Computed values

## tantalum molybdenum sulfide (TaMoS<sub>4</sub>) (C2/m), uniaxial [010] strain of +1.5%
PBE+D3(BJ) results
energy relative to the unstrained cell: 2.227 meV/atom
uniaxial stress, positive in tension: 2.784 GPa

## cubic LaAlO3 (Pm-3m), +1.5% biaxial strain in the (001) plane
DFT-PBEsol results
energy relative to the unstrained cell: 5.658 meV/atom
mean in-plane stress, positive in tension: 5.556 GPa

## Ga<sub>3</sub>Al<sub>3</sub>As<sub>5</sub>Sb (P3m1)
DFT-PBE results
remark: doubtful: it includes the strain energy of another functional's geometry
energy of formation: -0.36 eV per atom

## RuSe<sub>2</sub> (ruthenium diselenide) (P6<sub>3</sub>/mmc)
PBE+D3(BJ) results
bulk modulus: 55 GPa